Calculated properties

formula, system, theory, remark, reduction in lattice thermal conductivity at room temperature [%], increase in thermal resistivity at room temperature [m K/kW]
gallium monophosphide, "As-on-Ga substitution, charge state +2, free-carrier scattering neglected, defect concentration 1 × 10²⁰ cm⁻³", PBEsol (partly with r2SCAN force constants) + T-matrix and Boltzmann transport, the same calculation in r2SCAN missed its lab check on dopants that give free carriers; the defect's scattering is probably a little low, 24, 3.3
indium monophosphide, "Al interstitial defect, charge state +3, free-carrier scattering neglected, defect concentration 1 × 10²⁰ cm⁻³", r2SCAN + T-matrix and Boltzmann transport, this method missed its lab check on dopants that give free carriers; the defect's scattering is probably a little low, 64, 28